Simulation summary

At the HSE06 on r2SCAN geometries level, an In atom (bonded to 4 O; 3.82 Å from the defect) at an O vacancy (charge 0; the missing O was bonded to 1 In, 1 Ga and 1 Zn; nearest metals Ga at 1.7 Å, Zn at 1.8 Å, Zn at 2.6 Å, In at 2.9 Å and Ga at 3.7 Å) in amorphous In-Ga-Zn oxide (In:Ga:Zn = 2:1:2) (remark: such values missed their lab check, which had only other elements; a learned potential made the glass) shows a quadrupole coupling C_Q of ¹¹⁵In of 224 MHz. According to r2SCAN meta-GGA, an In atom (bonded to 7 O; to 6 O without the defect; 1.92 Å from the defect) at an O vacancy with one H 6.8 Å away (charge +1; as H on metal; the missing O was bonded to 2 In, 1 Ga and 1 Zn; the metals nearest to the vacant site are Zn at 1.9 Å, In at 1.9 Å, Ga at 2.3 Å, In at 2.5 Å and In at 3.4 Å) in amorphous In-Ga-Zn oxide (In:Ga:Zn = 3:2:1) (remark: such values missed their lab check, which had only other elements; a learned potential made the glass; includes a lasting rearrangement of the glass) has a quadrupole coupling C_Q of ¹¹⁵In of 102 MHz and a field-gradient asymmetry η of 0.86.